crystal & symmetry & method & remark & result \\
\hline
Ti2SiGe & Pmmm, #47 & DFT (PBEsol) & - & density of states within about 0.2 eV of the Fermi energy 0.587 states/eV per atom; ⟨vF⟩ 3.827 10⁵ m/s; free-carrier plasma energy averaged over all directions 5.034 eV; ρ × λ (directional average) 10.42 10⁻¹⁶ Ω m² \\
AuAgIn4 & P4/mmm & LDA (VWN) & - & density of states within about 0.2 eV of the Fermi energy 0.352 states/eV per atom \\
InRuSc2 & P4/mmm, #123 & hybrid DFT (HSE06) & - & density of states within about 0.2 eV of the Fermi energy 0.248 states/eV per atom; ⟨vF⟩ 7.326 10⁵ m/s \\
Cu2PtTi & P4/mmm, #123 & hybrid DFT (HSE06) & doubtful: a missing or small moment may come from starting with too little spin, or none & density of states within about 0.2 eV of the Fermi energy 0.855 states/eV per atom; ⟨vF⟩ 3.431 10⁵ m/s; single-crystal elastic constant C11 189.1 GPa; single-crystal elastic constant C12 201.4 GPa; single-crystal elastic constant C13 131.2 GPa; single-crystal elastic constant C33 184.6 GPa \\